Computed values

Compound, Symmetry, System, Functional, Result
AuPt₂Ti₃, P4/mmm, -, r²SCAN, V/N 16.1 A^3/atom
hexagonal Mn₃Ge, -, under uniaxial strain of -2.25% in the [0001] direction, PBEsol+DMFT, largest lasting magnetic moment of any d shell in the paramagnetic regime 3.008 Bohr magnetons; largest equal-time local magnetic moment of any d shell 3.316 Bohr magnetons